LAK run on CoPS3 in C2/m finished: average DOS within approximately ±0.2 eV of the Fermi level = 0.532 states/eV per atom